Simulation summary

Crystal & Symmetry & System & Theory & Remark & Result & observed \\
\hline
SiGe & P-3m1 & - & PET-MAD-S 1.6 (machine-learned potential) & - & C$_{44}$ 42.17 GPa & - \\
In$_2$GaSbAs$_2$ & P3m1, No. 156 & - & r²SCAN & - & C$_{44}$ 26.29 GPa; Poisson's ratio from the Hill-averaged bulk and shear moduli 0.275; empirically estimated Vickers hardness 4.378 GPa; longitudinal acoustic velocity (polycrystalline average) 4.118 km s⁻¹; aggregate shear-wave velocity V$_S$ 2.295 km s⁻¹; Debye temperature derived from elastic moduli 248.5 K & - \\
wurtzite InAs & P63mc & - & PBE+D3(BJ) & doubtful & C$_{44}$ 19.30 GPa; Poisson's ratio from the Hill-averaged bulk and shear moduli 0.317; empirically estimated Vickers hardness 3.383 GPa; longitudinal acoustic velocity (polycrystalline average) 3.893 km s⁻¹; aggregate shear-wave velocity V$_S$ 2.016 km s⁻¹; Debye temperature derived from elastic moduli 219.7 K & InAs (F-43m): Poisson's ratio 0.3, Knoop hardness 381 kgf/mm², or 3.74 GPa (300 K), longitudinal speed of sound 4.35 km/s, transverse speed of sound 2.35 km/s; InAs (sphalerite, F-43m): Debye temperature 249 K (0 K) \\
Ti$_2$TaNbRu$_4$ & P4/mmm, No. 123 & - & PBEsol & - & C$_{44}$ 88.19 GPa & - \\
Hg$_2$SSe & P3m1, No. 156 & - & PBE & doubtful & C$_{44}$ 11.59 GPa; Poisson's ratio from the Hill-averaged bulk and shear moduli 0.364; longitudinal acoustic velocity (polycrystalline average) 2.930 km s⁻¹; aggregate shear-wave velocity V$_S$ 1.353 km s⁻¹; Debye temperature derived from elastic moduli 147.5 K & - \\
Cs2CuBiCl6 & P4/mmm & - & PET-MAD-S 1.6 (machine-learned potential) & - & C$_{44}$ 11.63 GPa & - \\
Pd7Al2Ga2 & P-6m2 & - & MACE-MPA-0 (machine-learned potential) & - & C$_{44}$ 4.85 GPa & - \\
Ce$_2$CoO$_4$ & I4/mmm, No. 139 & - & MACE-MPA-0 (machine-learned potential) & - & C$_{44}$ 31.02 GPa; Poisson's ratio from the Hill-averaged bulk and shear moduli 0.345; longitudinal acoustic velocity (polycrystalline average) 5.258 km s⁻¹; aggregate shear-wave velocity V$_S$ 2.559 km s⁻¹; Debye temperature derived from elastic moduli 361.6 K & - \\
Nb$_4$CrN$_5$ & I4/mmm, No. 139 & - & PET-OMat-S (machine-learned potential) & not the ground state & C$_{44}$ 72.73 GPa; Poisson's ratio from the Hill-averaged bulk and shear moduli 0.313; longitudinal acoustic velocity (polycrystalline average) 7.532 km s⁻¹; aggregate shear-wave velocity V$_S$ 3.928 km s⁻¹; Debye temperature derived from elastic moduli 593.9 K & - \\
Ga$_2$AlP$_2$As & P3m1, No. 156 & - & GFN1-xTB (tight binding) & - & C$_{44}$ 30.21 GPa & - \\
CuGaSi & F$\bar{4}$3m, No. 216 & - & PBE & - & C$_{44}$ 16.73 GPa; Poisson's ratio from the Hill-averaged bulk and shear moduli 0.425; longitudinal acoustic velocity (polycrystalline average) 4.385 km s⁻¹; aggregate shear-wave velocity V$_S$ 1.588 km s⁻¹; Debye temperature derived from elastic moduli 210.6 K & - \\
GaNbC$_2$ & P6$_3$mc, No. 186 & - & PET-OMat-S+D3(BJ) (machine-learned potential) & - & C$_{44}$ 34.81 GPa; Poisson's ratio from the Hill-averaged bulk and shear moduli 0.355; longitudinal acoustic velocity (polycrystalline average) 6.212 km s⁻¹; aggregate shear-wave velocity V$_S$ 2.941 km s⁻¹; Debye temperature derived from elastic moduli 413.7 K & - \\
Ni$_4$MgSi & P$\bar{6}$m2, No. 187 & - & SevenNet-l3i5 (machine-learned potential) & - & C$_{44}$ 19.73 GPa & - \\
InGa$_3$Se$_2$S$_2$ & P3m1, No. 156 & - & MACE-MPA-0+D3(BJ) (machine-learned potential) & - & C$_{44}$ 15.66 GPa & - \\
HfZrSnSe6 & P3m1 & - & SevenNet-0 (machine-learned potential) & - & C$_{44}$ 19.29 GPa; Poisson's ratio from the Hill-averaged bulk and shear moduli 0.382; longitudinal acoustic velocity (polycrystalline average) 3.565 km s⁻¹; aggregate shear-wave velocity V$_S$ 1.558 km s⁻¹; Debye temperature derived from elastic moduli 179.5 K & - \\
titanium mononitride & Fm$\bar{3}$m, No. 225 & cell parameters taken from HfN & PBE & - & C$_{44}$ 127.3 GPa; Poisson's ratio from the Hill-averaged bulk and shear moduli 0.156; longitudinal acoustic velocity (polycrystalline average) 7.172 km s⁻¹; aggregate shear-wave velocity V$_S$ 4.578 km s⁻¹; Debye temperature derived from elastic moduli 659.6 K & unstrained TiN (B1, Fm-3m): Debye temperature 636 K (calorimetric, computed per mole of metal atoms only, low-temperature specific heat); unstrained TiN (cubic, Fm-3m): Poisson's ratio 0.19 \\